Calculated properties

N (P63/mmc) (+1% biaxial strain in the (0001) plane) was studied in PET-OMat-S+D3(BJ) (machine-learned potential), where its energy relative to the unstrained structure equals 0.048 meV atom⁻¹ and its average in-plane stress (σxx + σyy)/2 (tensile > 0) equals 0.016 GPa.

Within MACE-MPA-0 (machine-learned potential), tetragonal AlKSe2 (#140) ((001) biaxial strain, ε = -2.4%) is found to have an energy relative to the unstrained structure of 5.576 meV atom⁻¹ and an average in-plane stress (σxx + σyy)/2 (tensile > 0) of -1.454 GPa.

tetragonal Pd6RhCr (#123) ((110) biaxial strain, ε = -3%) was studied in MACE-MPA-0 (machine-learned potential), where its energy relative to the unstrained structure equals 16.84 meV atom⁻¹ and its average in-plane stress (σxx + σyy)/2 (tensile > 0) equals -6.441 GPa.

Within r2SCAN+D3(BJ), monoclinic BiS2 (bismuth disulfide) (#12) (ε_[001] = -1.6%, uniaxial) is found to have an energy relative to the unstrained structure of 0.985 meV atom⁻¹ and a uniaxial stress (+ tensile, − compressive) of -0.765 GPa.

monoclinic Zn2Cd4S3Te3 (#8) ((001) biaxial strain, ε = +1%) was studied in PBEsol, where its energy relative to the unstrained structure equals 1.461 meV atom⁻¹ and its average in-plane stress (σxx + σyy)/2 (tensile > 0) equals 0.955 GPa.

Within PET-OMAD-S (machine-learned potential), L12 SnPt3 (ε_[111] = +2%, uniaxial) is found to have an energy relative to the unstrained structure of 3.741 meV atom⁻¹ and a uniaxial stress (+ tensile, − compressive) of 3.658 GPa.

orthorhombic PtZrSi (#62) (ε_[100] = +3.6%, uniaxial) was studied in MACE-MPA-0 (machine-learned potential), where its energy relative to the unstrained structure equals 12.16 meV atom⁻¹ and its uniaxial stress (+ tensile, − compressive) equals 6.356 GPa.

Within SevenNet-0 (machine-learned potential), tetragonal FeLaSi (#129) ((100) biaxial strain, ε = -3%) is found to have an energy relative to the unstrained structure of 14.72 meV atom⁻¹ and an average in-plane stress (σxx + σyy)/2 (tensile > 0) of -4.033 GPa.

SnSi7C2Ge6 (R3m) (+0.8% biaxial strain in the (0001) plane) was studied in r²SCAN, where its energy relative to the unstrained structure equals 1.572 meV atom⁻¹ and its average in-plane stress (σxx + σyy)/2 (tensile > 0) equals 1.711 GPa.

orthorhombic Na2SiSe3 (#36) ((001) biaxial strain, ε = -0.5%) was studied in PET-OMat-S+D3(BJ) (machine-learned potential), where its energy relative to the unstrained structure equals 0.289 meV atom⁻¹ and its average in-plane stress (σxx + σyy)/2 (tensile > 0) equals -0.338 GPa.

Within PBEsol, tetragonal PdPt5Ta4 (#123) (ε_[100] = +3%, uniaxial) (remark: doubtful) is found to have an energy relative to the unstrained structure of 12.67 meV atom⁻¹.

rhombohedral Mg5Hg2S4Se3 (#160) ((11-20) biaxial strain, ε = +3%) was studied in PBEsol, where its energy relative to the unstrained structure equals 10.43 meV atom⁻¹ and its average in-plane stress (σxx + σyy)/2 (tensile > 0) equals 2.330 GPa.

tetragonal Cd5S4Se (#87) (ε_[001] = +2%, uniaxial) was studied in PBEsol, where its energy relative to the unstrained structure equals 2.447 meV atom⁻¹ and its uniaxial stress (+ tensile, − compressive) equals 2.048 GPa.

Within PET-MAD-S 1.6 (machine-learned potential), monoclinic Au2Li2SeS (#12) ((010) biaxial strain, ε = +0.5%) is found to have an energy relative to the unstrained structure of 0.219 meV atom⁻¹ and an average in-plane stress (σxx + σyy)/2 (tensile > 0) of 0.234 GPa.

rock-salt CdS (Fm-3m) (-4.5% biaxial strain in the (110) plane) was studied in SevenNet-l3i5+D3(BJ) (machine-learned potential), where its energy relative to the unstrained structure equals 32.73 meV atom⁻¹ and its average in-plane stress (σxx + σyy)/2 (tensile > 0) equals -6.011 GPa.

Nb2MoTe6 (C2/m) (+1% biaxial strain in the (100) plane, other dimensions held) was studied in rev-vdW-DF2, where its energy relative to the unstrained structure equals 1.300 meV atom⁻¹ and its average in-plane stress (σxx + σyy)/2 (tensile > 0) equals 0.947 GPa.